Compound; System; Theory; Remark; Result
Ga2O3 in the amorphous state; "O atom (neighbours Ga at 1.76 Å (which has 4 O), Ga at 1.84 Å (4 O), Ga at 2.31 Å (5 O); 2.77 Å from the defect) at an O vacancy (charge +2; the missing O was bonded to 3 Ga; nearest metals Ga at 2.1 Å, Ga at 2.4 Å, Ga at 3.0 Å, Ga at 3.2 Å and Ga at 3.5 Å), spectral broadening 1 eV, measured ZnO peak used as the energy calibration standard"; LAK with a full core hole on r2SCAN geometries; "not checked against measurements; a learned potential made the glass; the structure isn't a minimum in HSE06; includes a lasting rearrangement of the glass"; "peak cross-section of the O K-edge absorption (1st of 3 peaks) 1.04 Mb; peak cross-section of the O K-edge absorption (2nd of 3 peaks) 0.58 Mb; peak cross-section of the O K-edge absorption (3rd of 3 peaks) 0.61 Mb"
free-standing rock-salt (Fm-3m) AlN(100) slab with 9 cation layers; no adsorbates; r2SCAN+rVV10; this method missed its lab check; "change from the bulk in the spacing between cation layers 1 and 2 (counted from the surface, mean of both faces) -1.7 %; change from the bulk in the spacing between cation layers 2 and 3 (counted from the surface, mean of both faces) 0.4 %; change from the bulk in the spacing between cation layers 3 and 4 (counted from the surface, mean of both faces) 0.0 %; change from the bulk in the spacing between cation layers 4 and 5 (counted from the surface, mean of both faces) 0.1 %"
Al(CH3CH(CH2)CH3)2(Me-amd) adsorbed on Al-terminated RuAl(100); Me-amd: N,N'-dimethylacetamidinate; rev-vdW-DF2; -; "shortest bond from adsorbate Al to surface Ru 2.62 Å; shortest bond from adsorbate Al to surface Al 2.64 Å; shortest bond from adsorbate C to surface Al 2.46 Å; shortest bond from adsorbate N to surface Al 2.00 Å; longest Al-C bond length within the adsorbate 2.12 Å; longest C-C bond length within the adsorbate 1.55 Å"
amorphous HfO2 with 6.7 OH per nm²; reaction Hf(OtBu)4 → Hf(OtBu)3* + OtBu* (Hf(OtBu)4 = tetrakis(tert-butoxo)hafnium), 2.39 nm² cell, gas at 10 Pa; transition-state theory on r2SCAN+rVV10; "this method missed its lab check on sticking probabilities; a higher saddle may lie on the way; an approximate top, which may be no true saddle; one patch of a glass that a learned potential made; the product can fall back, so it assumes a further step that takes 1 s; with estimated vibrations"; "log10 of the net rate per site in s⁻¹, ignoring competing reactions (150 °C) -4.9; log10 of the net rate per site in s⁻¹, ignoring competing reactions (250 °C) -4.0; log10 of the net rate per site in s⁻¹, ignoring competing reactions (350 °C) -5.4; log10 of the net rate per site in s⁻¹, ignoring competing reactions (450 °C) -7.6"